Calculated properties

According to r2SCAN meta-GGA, tetragonal Rh$_2$NbTa (P4/mmm, tetragonal) has an electron occupation of the 5d subshell per tantalum atom of 3.8, a Ta 5d-band center vs. E$_F$ (occupied states) of -2.56 eV, an electron occupation of the 4d subshell per niobium atom of 4.2, a Nb 4d-band center vs. E$_F$ (occupied states) of -2.54 eV, an electron occupation of the 4d subshell per rhodium atom of 8.2 and a Rh 4d-band center vs. E$_F$ (occupied states) of -3.07 eV. At the r2SCAN meta-GGA level, tetragonal MgYLa$_4$ (P4/mmm, tetragonal) shows an electron occupation of the 5d subshell per lanthanum atom of 2.4, a La 5d-band center vs. E$_F$ (occupied states) of -0.94 eV, an electron occupation of the 4f subshell per lanthanum atom of 0.1, a La 4f-band center vs. E$_F$ (occupied states) of -0.63 eV, an electron occupation of the 4d subshell per yttrium atom of 1.8 and an Y 4d-band center vs. E$_F$ (occupied states) of -0.85 eV. According to r2SCAN meta-GGA, Ca3Zn4Ge4 (Immm) has an electron occupation of the 3d subshell per zinc atom of 10, a Zn 3d-band center vs. E$_F$ (occupied states) of -7.91 eV, an electron occupation of the 4s subshell per germanium atom of 1.6, a Ge 4s-band center vs. E$_F$ (occupied states) of -9.03 eV, an electron occupation of the 4p subshell per germanium atom of 4.0 and a Ge 4p-band center vs. E$_F$ (occupied states) of -2.92 eV. At the r2SCAN meta-GGA level, orthorhombic NpMgPb$_2$O$_8$ (Cmmm, orthorhombic) shows an electron occupation of the 5f subshell per neptunium atom of 3.6, a VBM-referenced center of mass of the occupied Np 5f partial DOS of -1.63 eV, an electron occupation of the 2p subshell per oxygen atom of 4.8 and a VBM-referenced center of mass of the occupied O 2p partial DOS of -2.45 eV. At the r2SCAN meta-GGA level, Ti6Fe5Ni (Cmmm) shows an electron occupation of the 3d subshell per titanium atom of 2.9, a Ti 3d-band center vs. E$_F$ (occupied states) of -2.19 eV, an electron occupation of the 3d subshell per iron atom of 6.9, a Fe 3d-band center vs. E$_F$ (occupied states) of -1.94 eV, an electron occupation of the 3d subshell per nickel atom of 8.7 and a Ni 3d-band center vs. E$_F$ (occupied states) of -2.87 eV. According to r2SCAN+rVV10, monoclinic C$_{21}$H$_{15}$BrO (Cc, monoclinic) has an electron occupation of the 2p subshell per carbon atom of 2.8, a VBM-referenced center of mass of the occupied C 2p partial DOS of -4.65 eV, an electron occupation of the 1s subshell per hydrogen atom of 0.7, a VBM-referenced center of mass of the occupied H 1s partial DOS of -5.71 eV, an electron occupation of the 2p subshell per oxygen atom of 4.6 and a VBM-referenced center of mass of the occupied O 2p partial DOS of -2.93 eV. According to r2SCAN+rVV10, triclinic C$_8$H$_{10}$N$_4$O$_2$ (P-1, triclinic) has an electron occupation of the 2p subshell per carbon atom of 2.8, a VBM-referenced center of mass of the occupied C 2p partial DOS of -5.23 eV, an electron occupation of the 1s subshell per hydrogen atom of 0.7, a VBM-referenced center of mass of the occupied H 1s partial DOS of -5.75 eV, an electron occupation of the 2p subshell per oxygen atom of 4.4 and a VBM-referenced center of mass of the occupied O 2p partial DOS of -3.79 eV. According to r2SCAN meta-GGA, pseudowollastonite-type SrSiO$_3$ has an electron occupation of the 3p subshell per silicon atom of 0.9, a VBM-referenced center of mass of the occupied Si 3p partial DOS of -3.73 eV, an electron occupation of the 2p subshell per oxygen atom of 5.2 and a VBM-referenced center of mass of the occupied O 2p partial DOS of -2.01 eV.